Calculated properties

Task: estimate the ωB97M-V/C-PCM//B3LYP-D4 result for aqueous Si-O scission with HCl as the etching species (SiF3-OSi(OH)3 cluster for SiO2) (3 further explicit waters, etchant at 1 mol/L, its parts already together, associative path) (remark: this method missed its lab check).
Answer: Gibbs free energy of the reactant complex relative to the separated reactants at 25 °C 16.8 kJ/mol, Gibbs energy of the first transition state relative to the separated reactants (Si-Cl forms and Si-O forms, 25 °C) 78.6 kJ/mol, G(first intermediate, adduct) − G(separated reactants) at 25 °C 58.7 kJ/mol, G_rel of intermediate 2 (adduct, 25 °C, reference: reactants at infinite separation) 52.5 kJ/mol, ΔG‡ for Si-O bond cleavage via TS3 measured from the separated reactants at 25 °C 77.4 kJ/mol and product-complex free energy at 25 °C, referenced to the free reactants 73.2 kJ/mol